We ran B3LYP-D4/C-PCM with 12 explicit outer waters on the [Ba(C6H5O7)(H2O)5]⁻ anion in water (dodecahedral, singlet, ligand bound by 1 alcohol OH and 2 carboxyl O, protonated at coordinated alcohol O; ligand, in any protonation state: citrate) and found that its mean Ba–OH(alcohol) bond length is 2.728 Å, its average distance from barium to the coordinated carboxyl oxygen is 2.801 Å, its mean barium–oxygen distance for inner-sphere water ligands is 2.852 Å and its total number of HBs accepted from the outer solvating waters is 11.